Q: What does DFT-PBEsol give for Al4 As4 B3 P3 (No. 160) (remark: doubtful)?
A: The mean electronic relative permittivity is 10.43, the mean lattice thermal conductivity at 300 K is 24.40 W/(m K), the lattice thermal conductivity across the c axis at 300 K is 30.66 W/(m K), the lattice thermal conductivity along the c axis at 300 K is 11.88 W/(m K), the mean lattice thermal conductivity at 300 K with a single isotope of each element is 24.57 W/(m K) and the long-wavelength refractive index (mean over directions) is 3.230.

Q: What does WC give for TiMoN2 (Pmmn)?
A: The calculated band gap is 0.0 eV.

Q: What does mBJ give for Ag1 F6 K2 Rh1 (No. 225)?
A: The calculated smallest direct gap is 3.134 eV.

Task: estimate the DFT-PBEsol result for CoPt2NiSi2 (R3m).
Answer: formation energy -0.5 eV/atom

Q: What does DFT-HSE06 give for As2 Ga3 Sb1 (No. 119)?
A: The calculated smallest direct gap is 0.797 eV.

Q: What does SOGGA give for Cd1 Hg1 Te4 Zn2 (No. 160)?
A: The formation energy is -0.3 eV/atom.

Task: estimate the DFT-r2SCAN result for Rb2LiAlCl6 (Fm-3m).
Answer: mean electron effective mass 0.57 m_e

Task: estimate the HISS result for C2 Ge1 Hf4 P1 (No. 187).
Answer: density of states within about 0.2 eV of the Fermi level 0.243 states/eV per atom

Q: What does GLLB-SC give for HfZr2S2Se4 (P3m1)?
A: The hole mass (harmonic mean over directions) is 0.327 m_e.

Task: estimate the DFT-HSE06 result for Cs1 K1 S1 Sb2 Se1 Te2 (No. 1).
Answer: calculated band gap 1.9 eV

Q: What does DFT-PBEsol give for Be3 Cd2 S4 Se2 Zn1 (No. 1)?
A: The longitudinal speed of sound in a polycrystal is 5.229 km/s, the transverse speed of sound in a polycrystal is 2.783 km/s and the elastic Debye temperature is 348.3 K.

In the lab, C1 Mo2 (β, hexagonal, P63/mmc) shows a formation enthalpy of -46 kJ/mol (298 K).
Q: What does DFT (LDA) give for C1 Mo2 (No. 162) (remark: doubtful: it includes the strain energy of another functional's geometry)?
A: The formation energy is -0.2 eV/atom.